r²SCAN run on Mg3ZnSeTe3 (P3m1) finished: heat of formation = -1.01 eV/atom
HSE06 run on La12Pb3Al (P4/mmm) finished: heat of formation = -0.40 eV/atom